Calculated properties

Zn2P2Se6 (space group P-31m) / an optimally tuned hybrid (PBE-based, with a spin-orbit correction) / theoretical band gap indirectness (E_dir − Eg) from the optimally tuned hybrid: 0.19 eV
CaZrF₆ (space group P4₂/m) / an optimally tuned hybrid (PBE-based, with a spin-orbit correction) / theoretical band gap indirectness (E_dir − Eg) from the optimally tuned hybrid: 0.08 eV
Cs₂MoSe₄ (space group Pnma) / an optimally tuned hybrid (PBE-based, with a spin-orbit correction) / theoretical band gap indirectness (E_dir − Eg) from the optimally tuned hybrid: 0.00 eV
KAgTe (space group P4/nmm) / an optimally tuned hybrid (PBE-based, with a spin-orbit correction) / theoretical band gap indirectness (E_dir − Eg) from the optimally tuned hybrid: 0.00 eV
Li₂LaO₂(OH) (space group P2₁/m) / an optimally tuned hybrid (PBE-based, with a spin-orbit correction) / theoretical band gap indirectness (E_dir − Eg) from the optimally tuned hybrid: 0.27 eV
Li₂ThN₂ (space group P-3m1) / an optimally tuned hybrid (PBE-based, with a spin-orbit correction) / theoretical band gap indirectness (E_dir − Eg) from the optimally tuned hybrid: 0.20 eV
SrGa₄O₇ (space group C2/c) / an optimally tuned hybrid (PBE-based, with a spin-orbit correction) / theoretical band gap indirectness (E_dir − Eg) from the optimally tuned hybrid: 0.00 eV
matlockite (PbClF) / an optimally tuned hybrid (PBE-based, with a spin-orbit correction) / theoretical band gap indirectness (E_dir − Eg) from the optimally tuned hybrid: 0.09 eV
Rb₂MoSe₄ (space group P2₁/m) / an optimally tuned hybrid (PBE-based, with a spin-orbit correction) / theoretical band gap indirectness (E_dir − Eg) from the optimally tuned hybrid: 0.05 eV
Si2ON2 (space group Cmc21) / an optimally tuned hybrid (PBE-based) / theoretical band gap indirectness (E_dir − Eg) from the optimally tuned hybrid: 0.00 eV / tuned short-range Fock exchange fraction α: 31.9 % / spread Ω of the Wannier function used in the optimal tuning: 1.20 Å²
VMoO₅(OH) (space group P1) / an optimally tuned hybrid (PBE-based, with a spin-orbit correction) / theoretical band gap indirectness (E_dir − Eg) from the optimally tuned hybrid: 0.06 eV
tetragonal Ag₂HgI₄ / an optimally tuned hybrid (PBE-based, with a spin-orbit correction) / theoretical band gap indirectness (E_dir − Eg) from the optimally tuned hybrid: 0.00 eV